DFT results

Al2AsIn3Sb4 [#160], at 3 GPa
functional: SevenNet-l3i5 (machine-learned potential)
remark: without LO-TO splitting
ω_max(Γ): 352 cm^-1

NaRhSe2 [#166]
functional: PBEsol
E_f: -0.69 eV per atom

Zn5S2SeTe2 [Cm], +2% biaxial strain in the (001) plane
functional: SevenNet-0 (machine-learned potential)
average volume per atom: 24.8 A^3/atom

GaB2NSb2 [P3m1]
functional: PET-OMAD-S (machine-learned potential)
average volume per atom: 15.9 A^3/atom

Ge3O8Si [#10]
functional: PET-OMAD-S (machine-learned potential)
remark: without LO-TO splitting
ω_max(Γ): 858 cm^-1

Ge4Ir3PtTi4 [#215]
functional: PBEsol
mean density of states in a window of roughly ±0.4 eV centred on E_F: 1.016 states/eV per atom
shear modulus (VRH average): 45.07 GPa
VRH-averaged elastic modulus E: 124.5 GPa
maximum zone-centre phonon frequency ω_max of the modelled cell: 272.9 cm^-1
E_mix (ref. TiPtGe and TiIrGe, both F-43m): 0.299 meV per atom
Voigt-Reuss-Hill Poisson ratio ν_VRH: 0.381

AlGa2N4Sc [#166]
functional: PBEsol
calculated bandgap: 1.48 eV

B3 magnesium telluride
functional: G0W0+BSE
589 nm refractive index with excitonic contributions included: 2.466

NTaV2 [#12]
functional: PBEsol
E_f: -0.83 eV per atom

BeMn3Te4 [#8]
functional: HSE06
calculated bandgap: 2.71 eV

CaMg3O4 [#47]
functional: LDA
E_f: -3.06 eV per atom

Ca2N3Sb [#15]
functional: evGW@r²SCAN
calculated bandgap: 2.83 eV

Ti3N [Cmmm]
functional: optPBE-vdW
average volume per atom: 13.9 A^3/atom

Al3CuIrMo [#10]
functional: PBEsol
min. optical phonon freq. at Γ (imag. as negative): 93.75 cm^-1

Hf2CrN3 [Immm], +1.5% biaxial strain in the (001) plane, other dimensions held
functional: r²SCAN+rVV10
calculated bandgap: 0.00 eV

Ba6Na2CdIn3 [Immm]
functional: PBEsol
average volume per atom: 38.1 A^3/atom

Ag2BiGaO4 [#164]
functional: MACE-MPA-0 (machine-learned potential)
average volume per atom: 15.5 A^3/atom

CrMoV2 [#225], uniaxial [110] strain of +1.5%, laterally clamped
functional: HISS
calculated bandgap: 0.00 eV

CsK2Ac3Te6 [C2/m]
functional: PBEsol
hole effective mass m_h* harmonically averaged over directions: 0.453 m0
shear modulus (VRH average): 13.63 GPa
VRH-averaged elastic modulus E: 34.54 GPa
maximum zone-centre phonon frequency ω_max of the modelled cell: 122.1 cm^-1
E_mix (ref. CsAcTe2 and KAcTe2, both R-3m): 9.790 meV per atom
Voigt-Reuss-Hill Poisson ratio ν_VRH: 0.267

AgInO8Se2 [#12]
functional: PBEsol
remark: doubtful: two programs disagree under PBEsol
calculated bandgap: 0.54 eV

B4VZr2 [#71], (001) plane strained biaxially by +1.2%
functional: PBEsol
min. optical phonon freq. at Γ (imag. as negative): 178.0 cm^-1

Fe3CoNi2Ge2 [Fmmm]
functional: PET-OMat-S (machine-learned potential)
shear modulus (VRH average): 58.42 GPa
VRH-averaged elastic modulus E: 154.7 GPa
Voigt-Reuss-Hill Poisson ratio ν_VRH: 0.324
longitudinal sound velocity v_l (polycrystalline): 5.112 km s⁻¹
isotropic aggregate V_S: 2.607 km s⁻¹
elastic Debye temperature θ_D: 381.9 K

CN4Ti2W3 [#156]
functional: AM05
remark: doubtful: it includes the strain energy of another functional's geometry
E_f: -1.02 eV per atom

Cd4MgS4Se [R3m], +1.6% biaxial strain in the (11-20) plane
functional: PET-OMAD-S (machine-learned potential)
average volume per atom: 25.3 A^3/atom